- SmHoO<sub>2</sub>Se [P2<sub>1</sub>/m]: DFT (r2SCAN) electron effective mass along a direction 9° from [10−1] 0.52 m₀, electron m* (∥ b) 0.76 m₀, electron effective mass along a direction 18° from [101] 0.95 m₀
- strontium vanadium oxide Sr<sub>5</sub>V<sub>3</sub>O<sub>13</sub> [P6<sub>3</sub>/m]: DFT (r2SCAN) electron effective mass along [001] 7.1 m₀
- CdHf2TeO8 [Cmmm]: DFT (r2SCAN) conduction-band effective mass along a 0.38 m₀, electron m* (∥ b) 0.58 m₀, electron effective mass along [001] 2.8 m₀
- Zn2PdF6 [P-31m]: DFT (r2SCAN) effective mass of electrons in the (001) plane 19 m₀, electron effective mass along [001] 40 m₀